Calculated properties

With r2SCAN, we obtain for H_i near the interface between amorphous SiO<sub>2</sub> and β-Ga<sub>2</sub>O<sub>3</sub>(010) (2.1 Å into the β-Ga2O3 from interface 2, bonded to 1 O at charge +1, bonded to 1 O at charge -1) (remark: one site in one model; one charge is only metastable; the H stays a proton, with its electrons on the stack's own atoms; the same calculation in HSE06 missed its lab check) a Fermi-level position of the +1/-1 charge-state crossover above the β-Ga<sub>2</sub>O<sub>3</sub> VBM of 3.44 eV. With r2SCAN, we obtain for a Ga vacancy near the interface of amorphous Al2O3 on β-Ga2O3(-201) (2.3 Å into the β-Ga2O3 from interface 1) (remark: one site in one model; a metastable level in HSE06; includes a wider rearrangement of the stack; the same calculation in HSE06 missed its lab check) a Fermi-level position of the +1/0 charge-state crossover above the β-Ga<sub>2</sub>O<sub>3</sub> VBM of 0.96 eV.